Simulation summary

## La4GeBiTe2 (P2/m)
mBEEF results
N(E) within ~0.4 eV of EF: 0.363 states/eV per atom

## monoclinic Sn₃Ge₇Si₂ (Cm, no. 8), substitutional As impurity at the Ge site (AsGe) (site 3 of 7), 1-in-21 replacement
HSE12 results
N(E) within ~0.4 eV of EF: 0.136 states/eV per atom

## tetragonal Mg₂Sc₃Hf (P4/mmm, no. 123), neutral Sc self-interstitial (Scᵢ), 24-atom supercell, elemental reference states
PET-MAD-S 1.6 (machine-learned potential) results
formation energy E_f: 2.84 eV

## orthorhombic ordered Sn₀.₅Si₀.₅O₂ (010) (Cmmm, no. 65), film thickness 9.7 Å
HSE06@PBE results
calculated smallest direct gap: 3.248 eV

## orthorhombic Nb₄GaTe₆Se₂ (Imm2, no. 44)
DFT (PBEsol) results
N(E) within ~0.4 eV of EF: 0.513 states/eV per atom

## rhombohedral CaCu₂Si (101̄0) (R3̄m, no. 166), film thickness 7.1 Å
HSE06 hybrid DFT results
E_vac − EF: 3.80 eV

## tetragonal Sc₄SbTe₃ (I4/mmm, no. 139)
DFT (PBEsol) results
lattice parameter along the a axis: 5.801 Å
lattice parameter c: 11.63 Å

## tetragonal Ni₁₈Al₄GaSi (I4/mmm, no. 139)
DFT (PBEsol) results
calculated electronic band gap: 0.00 eV

## tetragonal AgHg₂GaS₄ (I4̄2m, no. 121), substitutional Cd impurity at the Ag site (CdAg), 1-in-4 replacement
r2SCAN meta-GGA results
lattice parameter along the a axis: 5.840 Å
lattice parameter c: 11.33 Å
average of the 4 shortest interatomic distances from the doping site: 2.591 Å
relative variation of the volume per atom: 1.613 %

## Cr2Al (P-3m1), (10-10) surface, 3.5 Å film
DFT (PBEsol) results
E_vac − EF: 3.95 eV

## monoclinic BaSrZr₂As₄O₁₆ (C2/m, no. 12)
MACE-MPA-0 (machine-learned potential) results
remark: doubtful: the cell and its end members may not have kept one structure
mixing enthalpy with respect to C2/m BaZrAs₂O₈ and C2/m SrZrAs₂O₈: 4.146 meV per atom

## monoclinic SrTiF₅ (C2/c, no. 15), neutral F self-interstitial (Fᵢ), calculated in a cell of 28 atoms
AM05 results
total magnetization of the cell: 3 μ_B
largest local magnetic moment (spin contribution): 0.854 μ_B

## wurtzite-derived BeSiN₂, substitutional In impurity at the Be site (InBe), 1-in-8 replacement
HSE06 hybrid DFT results
calculated widest DOS gap near the Fermi level EF: 4.109 eV
calculated energy gap between occupied and unoccupied states: 1.256 eV
total magnetization of the cell: 1 μ_B
largest local magnetic moment (spin contribution): 0.096 μ_B

## tetragonal Fe₃Co₄Al (P4/mmm, no. 123), substitutional Mn impurity at the Co site (MnCo), 1-in-16 replacement
DFT (PBEsol) results
substitutional energy: 0.46 eV

## orthorhombic Cs₂SnBrI₃ (100) (Immm, no. 71), film thickness 5.8 Å
rMS-RPBEl results
E_vac − E_CBM: 2.76 eV

## tetragonal TaCuZn₂ (110) (P4mm, no. 99), film thickness 5.9 Å
vdW-DF-cx results
N(E) within ~0.2 eV of EF: 0.451 states/eV per atom